RPBE ΔSCF on r2SCAN+rVV10 geometries gives a surface Si atom (bonded to 4 Ni, and to N of the adsorbate; level with the adsorbate-free surface's top heavy atom) beside intact adsorbed NMe3 on bare NiSi(010), in the setting Pnma, whose b is the shortest axis (coverage 0.89 per nm²) (remark: its lab check passed, but had no case like this; the thin slab distorts; the surface is metastable, as it has a lower form) a Si 2p3/2 core-level binding energy (CLBE, Fermi-level reference, aligned to one measured peak) of 100.08 eV and a Si 2p3/2 BE shift from the substrate signal of 0.41 eV.

PBEsol ΔSCF on r2SCAN+rVV10 geometries predicts that a surface Si atom (bonded to 3 N, and to N of the adsorbate; 0.4 Å below the adsorbate-free surface's top heavy atom) beside intact adsorbed N2 on bare β-Si3N4(0001) (coverage 0.67 per nm²) (remark: its lab check passed, but had no case like this; the surface is metastable, as it has a lower form) has a Si 2p3/2 BE (vs. E_vac of the adsorbate-free surface, one-point calibration to experiment) of 107.42 eV and a Si 2p3/2 BE shift from the substrate signal of 0.69 eV.

HSE06 ΔSCF on r2SCAN+rVV10 geometries gives a surface Si atom (bonded to 3 Si, and to Ga of the adsorbate; 1.1 Å below the adsorbate-free surface's top heavy atom) beside reacted GaMe3 (split into C2H6Ga (on Si) and CH3 (on Si)) on bare Si(111), with adatoms and rest atoms (2×2) (coverage 0.65 per nm²) (remark: its lab check passed, but had no case like this; the real surface's full reconstruction is left out; other products may be lower) a Si 2p3/2 BE (vs. E_vac of the adsorbate-free surface, one-point calibration to experiment) of 103.94 eV and a Si 2p3/2 BE shift from the substrate signal of -0.17 eV.